Computed values

[r2SCAN + spin-orbit coupling] PdPt3Cu2 (P-3m1): orbital moments (spins along c, Pd) = 0.037 μB, orbital moments (spins along a, Pd) = 0.008 μB
[r2SCAN + spin-orbit coupling] Ir2CrGe (I4/mmm): orbital moments (spins along c, Ge) = 0.001 μB, orbital moments (spins along a, Ge) = 0.002 μB
[r2SCAN + spin-orbit coupling] MnPd3Zn12 (P4/mmm): orbital moments (spins along c, Mn) = 0.015 μB, orbital moments (spins along a, Mn) = 0.011 μB
[r2SCAN + spin-orbit coupling] Ti3Fe2Zn3 (P-62m): orbital moments (spins along c, Ti) = -0.019 μB, orbital moments (spins along c, Fe) = 0.036 μB, orbital moments (spins along a, Ti) = -0.016 μB
[r2SCAN + spin-orbit coupling] Co3NiGa4 (P4/mmm): orbital moments (spins along b, Ni) = 0.006 μB
[r2SCAN + spin-orbit coupling] Mn3Fe2Ge3 (P6_3/mcm): orbital moments (spins along c, Mn) = 0.021 μB, orbital moments (spins along c, Fe) = 0.065 μB, orbital moments (spins along a, Mn) = 0.018 μB, orbital moments (spins along a, Fe) = 0.056 μB
[r2SCAN + spin-orbit coupling] Zr2FeNi3 (R-3m): orbital moments (spins along c, Zr) = -0.017 μB, orbital moments (spins along c, Fe) = 0.057 μB, orbital moments (spins along c, Ni) = 0.024 μB, orbital moments (spins along a, Zr) = -0.014 μB, orbital moments (spins along a, Fe) = 0.056 μB, orbital moments (spins along a, Ni) = 0.025 μB
[r2SCAN + spin-orbit coupling] Ni14IrCu (Amm2): orbital moments (spins along a, Ir) = 0.098 μB, orbital moments (spins along a, Cu) = -0.004 μB, orbital moments (spins along b, Ir) = 0.073 μB
[r2SCAN + spin-orbit coupling] Ba2La2MnW2O12 (R-3m): orbital moments (spins along [0.50 1 −0.94], Mn) = 0.005 μB, orbital moments (spins along [0.50 1 −0.94], W) = 0.000 μB
[r2SCAN + spin-orbit coupling] MnFeGa (Pnma): orbital moments (spins along a, Mn) = 0.013 μB, orbital moments (spins along a, Fe) = 0.054 μB, orbital moments (spins along c, Mn) = 0.009 μB, orbital moments (spins along c, Fe) = 0.053 μB
[r2SCAN + spin-orbit coupling] TiFeNiIr (Pmmm): orbital moments (spins along b, Ni) = 0.016 μB, orbital moments (spins along b, Ir) = 0.036 μB
[r2SCAN + spin-orbit coupling] Mn6Ni16Si7 G-phase: orbital moments (spins along c, Mn) = 0.014 μB, orbital moments (spins along a, Mn) = 0.014 μB
[r2SCAN + spin-orbit coupling] Nb2FePd9 (P4/mmm): orbital moments (spins along b, Nb) = -0.003 μB, orbital moments (spins along b, Fe) = 0.074 μB, orbital moments (spins along c, Fe) = 0.054 μB
[r2SCAN + spin-orbit coupling] Rh2Pt9Zn (P4/mmm): orbital moments (spins along c, Rh) = -0.001 μB, orbital moments (spins along a, Rh) = 0.018 μB
[r2SCAN + spin-orbit coupling] ZnMnRuO6 (P42nm): orbital moments (spins along c, Mn) = -0.014 μB, orbital moments (spins along c, Ru) = -0.024 μB, orbital moments (spins along a, Mn) = -0.016 μB, orbital moments (spins along a, Ru) = -0.028 μB
[r2SCAN + spin-orbit coupling] MnPtS4 (C2/m): orbital moments (spins along b, Mn) = 0.002 μB, orbital moments (spins along a, Mn) = -0.004 μB
[r2SCAN + spin-orbit coupling] MnIr3 (I4/mmm): orbital moments (spins along [110], Mn) = 0.072 μB
[r2SCAN + spin-orbit coupling] GaRuO4 (P21/c): orbital moments (spins along b, Ru) = -0.011 μB, orbital moments (spins along [−0.85 0 1], Ru) = -0.010 μB
[r2SCAN + spin-orbit coupling] KOsCl6 (R-3): orbital moments (spins along c, Os) = -0.019 μB, orbital moments (spins along c, Cl) = 0.015 μB, orbital moments (spins along a, Os) = -0.021 μB, orbital moments (spins along a, Cl) = 0.013 μB
[r2SCAN + spin-orbit coupling] MoMnAlC (P-3m1): orbital moments (spins along c, Mn) = 0.021 μB, orbital moments (spins along a, Mn) = 0.018 μB
[r2SCAN + spin-orbit coupling] FeCo5 (C2/m): orbital moments (spins along [1 0 0.79], Fe) = 0.056 μB, orbital moments (spins along b, Fe) = 0.058 μB
[r2SCAN + spin-orbit coupling] Cs2MnSe2 (Ibam): orbital moments (spins along a, Mn) = 0.016 μB, orbital moments (spins along b, Mn) = 0.015 μB
[r2SCAN + spin-orbit coupling] VNi6Pd (P4/mmm): orbital moments (spins along c, Pd) = 0.015 μB
[r2SCAN + spin-orbit coupling] FeCr2O8(NO2) (C2/m): orbital moments (spins along [0.98 0 1], Fe) = 0.015 μB, orbital moments (spins along b, Fe) = 0.013 μB